Calculated properties

Calculations on the elementary step H₂* → 2 H* on the Al-terminated (110) surface of Al₃Ta bearing 2.9 preadsorbed I per nm² (1.4 nm² cell) with harmonic transition-state theory on r2SCAN+rVV10//rev-vdW-DF2 (remark: the same calculation in rev-vdW-DF2 missed its lab check on clean surfaces' barriers; the saddle is mainly another motion than the bond's breaking) yield a log10 of the forward rate constant in s⁻¹ (200 °C) of 2.9, a log10 of the forward rate constant in s⁻¹ (300 °C) of 4.2, a log10 of the forward rate constant in s⁻¹ (400 °C) of 5.1, a log10 of the backward rate constant in s⁻¹ (300 °C, per site at unit coverages) of 0.3 and a log10 of the reaction probability per collision from the gas (300 °C, if the layer doesn't block it) of -7.6. Calculations on a single Ni adatom on Ir(100) with transition-state theory on RPBE with r2SCAN+rVV10's prefactor (remark: the same calculation in r2SCAN+rVV10 missed its lab check on barriers; functionals disagree on its spin; the prefactor is assumed, and may be tenfold off) yield a rate per path of exchange with a surface atom (25 °C) of 5.7e-08 s⁻¹, a rate per path of exchange with a surface atom (100 °C) of 0.00055 s⁻¹, a rate per path of exchange with a surface atom (250 °C) of 19 s⁻¹ and a rate per path of exchange with a surface atom (400 °C) of 6300 s⁻¹. With ωB97X-D3(BJ), we obtain for gaseous BCpMe2⁺ (doublet, cation of: (cyclopentadienyl)dimethylborane) a shortest B-C distance (center to ligand) of 1.554 Å, a longest B-C distance (center to ligand) of 3.573 Å, a C-B-C angle of 125 degrees, a smallest C-B-Cp angle of 109 degrees and a largest C-B-Cp angle of 122 degrees. With RPBE//r2SCAN+rVV10, we obtain for the reaction Ga(C2H5)3(g) → Ga(C2H5)2* + C2H5* (dissociative adsorption; Ga(C2H5)2 goes to the P atom and C2H5 to the In atom) at two top atoms that face each other across a trough (bare In and bare P) on InP(110) clean surface (1.47 nm² cell) (remark: r2SCAN+rVV10 missed its lab check on barriers) an activation barrier (from the adsorbed state) of 0.13 eV, a transition-state energy (relative to the separated reactants) of 0.23 eV, a reverse barrier of 0.10 eV and an overall barrier (largest rise from any state to a later one) of 0.23 eV. With DFT-r2SCAN, we obtain for Mn in place of W at the coincidence heterointerface of tetragonal WSi₂(110) and Si-terminated zinc-blende (3C) SiC(111) (substituting for W 1.3 Å from the interface plane, one solute atom per 0.71 nm², matched at 4:9 surface cells, rotated by 0.2°, SiC strained by -1.7% and -2.5%) (remark: not checked against measurements; an idealized interface, with no sites tried inside the SiC) a segregation energy from a substitutional site in bulk WSi2 (negative if bound) of -0.74 eV. Calculations on a shorted capacitor of polar (Pca21) ZrO2 (001) between W(110) electrodes (8 cation planes thick, bcc W strained to fit the film, abrupt single-domain model, polarization counted from cubic fluorite, with 1 O removed for each outermost cation at its top interface, polarized away from the top interface) with r2SCAN+rVV10 (remark: not checked against measurements) yield a shift of the top interface's electron barrier from the stoichiometric interface's of -0.30 eV. Calculations on substitutional hafnium on the aluminum site neighboring substitutional carbon on the aluminum site in alpha-Al₂O₃ in #167 (charge +2, atom: Hf with 6 O at 2.02 to 2.06 Å, part of the defect) with HSE06 ΔSCF on r2SCAN geometries (remark: such values missed their lab check, which had only other elements; the frozen core may make Hf's shifts 10 to 20% too large) yield a core-level Hf 4f binding-energy shift (relative to Hf on Al's site at charge +1) of -0.44 eV. With DFT-r2SCAN, we obtain for substitutional gallium on the hafnium site neighboring substitutional carbon on the oxygen site in ordered Hf₀.₅Zr₀.₅O₂ in #7 (polar orthorhombic phase, Hf and Zr in alternate (001) planes, charge +1, at a 4-fold site of O, C1 symmetry, local vibrational mode: the highest of 2) (remark: its lab check passed, but had no case like this) an isotope shift of the harmonic wavenumber (¹³C in place of ¹²C at the defect's C) of -24.9 cm-1 and an isotope shift of the harmonic wavenumber (¹⁸O in place of ¹⁶O at an O 1.45 Å from the defect's C) of -10.0 cm-1. Calculations on amorphous Co35Ta65 (melt-quenched, begun with parallel moments) with DFT-PBEsol (remark: a learned potential made the glass) yield a shortest distance from Co to the nearest Co of 2.26 Å, a shortest distance from Co to the nearest Ta of 2.26 Å and a shortest distance from Ta to the nearest Ta of 2.54 Å. Calculations on the band of the Si-Cl stretch of Cl bonded to Si (the higher in wavenumber of 2 such; one mode per cell) on (2×1)-reconstructed Si(100) surface with each dimer atom capped by a single Cl (1.2 nm² cell) with r2SCAN+rVV10 yield a mean length of the stretching bonds of 2.057 Å and a Cartesian force constant between the bond's two atoms (along the bond) of 14.9 eV/Å². Calculations on the ligand transfer F* + CCl4 → Cl* + CFCl3, which hands Cl to a top Al atom (originally bonded to 5 F) on surface site with coordination number 5 on α-AlF₃(011̄2) (1.92 nm² cell) with rev-vdW-DF2//r2SCAN+rVV10 (remark: not checked against measurements) yield an adsorption energy before reaction (negative if bound) of -0.51 eV and a reaction energy (from the separated reactants to the adsorbed products, before desorption) of 0.08 eV. Calculations on a vacancy of In next to a vacancy of O in bixbyite In2O3 in Ia-3 (on the In site with 6 O neighbours at a mean 2.19 Å, net spin 1 μB at charge +2 and 0 μB at charge +1) with DD-r2SCAN (remark: one charge is never the lowest (negative U); such values missed their lab check) yield a relaxation energy (charge +2, from the geometry of charge +1) of 1.49 eV, a Huang Rhys factor (charge +2, from the geometry of charge +1) of 42, an effective phonon energy (charge +2, along the +2/+1 configuration coordinate) of 33 meV, a relaxation energy (charge +1, from the geometry of charge +2) of 1.53 eV, a Huang Rhys factor (charge +1, from the geometry of charge +2) of 45 and an effective phonon energy (charge +1, along the +2/+1 configuration coordinate) of 31 meV. With DFT-r2SCAN, we obtain for an oxygen monovacancy neighboring substitutional tantalum on the zirconium site in m-ZrO₂ (charge +1, on the O site with 4 Zr at 2.15 to 2.27 Å, atom: Ta with 6 O at 1.94 to 2.24 Å, part of the defect) (remark: the vacancy's electrons may be shared out unevenly) a Bader charge of Ta (ground state) of 2.46 e. Calculations on Cl migration by the interstitial mechanism in WSi2 in I4/mmm with r2SCAN+rVV10 on rescaled r2SCAN geometries (remark: not checked against measurements) yield a migration barrier for diffusion within the (001) plane (without zero-point energy) of 1.57 eV and a migration barrier for diffusion within the (001) plane (with zero-point energy from r2SCAN) of 1.55 eV. With DFT-PBEsol, we obtain for the band of the antisymmetric N-C stretch of CH3 bonded to N (one mode per cell) at the reacting site after the step N-H* + Mo(NtBu)2(NMe2)2 → N-Mo(NtBu)2(NMe2)* + HNMe2 on β-Si₃N₄(0001) functionalized with NH₂ at 6.0/nm² and NH at 6.0/nm² (1.5 nm² cell) (remark: such values missed their lab check in r2SCAN+rVV10; the product may have lower forms) a harmonic wavenumber of 1179 cm-1. Calculations on the reaction O-SiCl3* + H2O → O-SiCl2(OH)* + HCl (co-reactant's ligand exchange; following O-H* + SiCl4 → O-SiCl3* + HCl; the grafted Si is bonded to one O of the surface) on amorphous InGaZnO4 with 6.9 OH per nm² (1.16 nm² cell) with transition-state theory on rev-vdW-DF2//r2SCAN+rVV10 (remark: r2SCAN+rVV10 missed its lab check on barriers; a lower path may exist; one patch of a glass that a learned potential made) yield a log10 of the rate constant of crossing the barrier in s⁻¹ (from the adsorbed state, 300 °C) of 1.5 and a log10 of the rate constant of crossing the barrier in s⁻¹ (from the adsorbed state, 400 °C) of 3.1. With DFT-HSE06, we obtain for In on Ga's site next to Mn on Ga's site in wurtzite GaN in P63mc (charge +1, spin 3/2, about C1 symmetry, nucleus: Ga with 4 N at 1.93 to 2.00 Å, 3.15 Å from the atom with the most spin) a quadrupole coupling eQVzz/h of ⁶⁹Ga of 16.4 MHz, a field-gradient asymmetry η of 0.18, a net spin on the atom (in its Voronoi cell) of 0.006 electrons, a net s spin on the atom (in its PAW sphere) of 0.003 electrons, a net p spin on the atom (in its PAW sphere) of 0.004 electrons and a net d spin on the atom (in its PAW sphere) of -0.001 electrons. With DFT-r2SCAN, we obtain for GaAlAs₂ (space group P-4m2) in which Si replaces 3.12% of the As atoms (6.8×10²⁰ cm⁻³) (ordered alloy, periodic array of neutral dopants, at the undoped r2SCAN lattice) (remark: the same calculation in HSE06 missed its lab check) a change from spin-orbit coupling in the optical effective mass (undoped host with as many holes in rigid bands) of 23 %. With transition-state theory on HSE06-D3(BJ)//r2SCAN+rVV10, we obtain for the reaction S-H* + AlMe3 → S-AlMe2* + CH4 (first ligand exchange) on Ge(100)-(2×1), with one SH and one H on each dimer, and every SH on the same side of the row (1.28 nm² cell) (remark: r2SCAN+rVV10 missed its lab check on barriers) a log10 of the rate constant of crossing the barrier in s⁻¹ (from the adsorbed state, 300 °C) of 8.0 and a log10 of the rate constant of crossing the barrier in s⁻¹ (from the adsorbed state, 400 °C) of 8.7. Calculations on Sn replacing Al at the (211) twin in θ-phase CuAl₂ (2.71 solute atoms per nm²) with r2SCAN + Landauer transport (remark: this method missed its lab check on pure metals' clean boundaries; may include another fault beside the boundary; may not be converged) yield a specific resistance added to the clean boundary's of 0.022 fΩ m², a specific resistance of 0.936 fΩ m², a mean electron reflection probability of 47.1 % and a Landauer conductance per area of 0.5032 ×10¹⁵ S/m². With HSE06-D3(BJ)//r2SCAN+rVV10, we obtain for the reaction H2 → H* + H* (dissociative adsorption) on bare HfO₂(1̄11) (monoclinic) (1.31 nm² cell) a theoretical gap of the thin slab with its surface states (before the step) of 5.62 eV, a highest occupied level of the slab (before the step, relative to vacuum) of -7.55 eV, a lowest unoccupied level of the slab (before the step, relative to vacuum) of -1.94 eV, a theoretical gap of the thin slab with its surface states (at the transition state) of 5.15 eV and a theoretical gap of the thin slab with its surface states (with the products adsorbed) of 4.48 eV. Calculations on a Ga atom (bonded to 5 O; 3.23 Å from the defect) at interstitial H (charge -1; as a hydroxyl; nearest metals Ga at 2.4 Å, Ga at 2.5 Å, Ga at 2.9 Å, Ga at 3.0 Å and Ga at 3.2 Å) in gallium zinc oxide (amorphous, 5 Ga per 1 Zn) with DFT-r2SCAN (remark: such values missed their lab check; a learned potential made the glass; metals trap two of the electrons; includes a lasting rearrangement of the glass) yield a quadrupole coupling C_Q of ⁷¹Ga of 20.3 MHz and a field-gradient asymmetry η of 0.57. Calculations on an O atom (bonded to 1 In and 3 Zn; 2.96 Å from the defect) at an O vacancy (charge 0; the missing O was bonded to 2 In and 2 Zn; nearest metals In at 1.6 Å, In at 1.9 Å, Zn at 2.3 Å, Zn at 2.7 Å and Zn at 2.9 Å) in amorphous InGaZnO_x (In/Ga/Zn molar ratio 5/1/6) with DFT-r2SCAN (remark: not checked against measurements; a learned potential made the glass; with the core hole its sign may differ) yield an initial-state O 1s binding-energy shift (relative to its element's mean in the defect-free film) of -0.20 eV and an initial-state O 1s binding-energy shift (relative to the same atom without the defect) of -0.19 eV. With ωB97M-V/SMD//B3LYP-D4 with 12 explicit outer waters and a learned potential's vibrations, we obtain for the aqueous conversion of [Hf(HPO4)(H2PO4)(OH)3(H2O)]²⁻ (octahedral, singlet, ligand bound by 2 phosphoryl O, protonated at phosphoryl O ×3) to [Hf(HPO4)(H2PO4)(OH)3(H2O)2]²⁻ (pentagonal bipyramidal, singlet, ligand bound by 2 phosphoryl O, protonated at phosphoryl O ×3) (balanced by liquid water; ligand, in any protonation state: phosphate) (remark: not checked against measurements; unsure by about 10 kJ/mol) a standard Gibbs energy change at 25 °C of 14.0 kJ/mol.